First-principles data

Compound, Space group, System, Method, E_vac − E_F [eV]
tetragonal Ti₂Nb, I4/mmm, "(001) surface plane, 4.4 Å thick layer", DFT (PBEsol), 3.3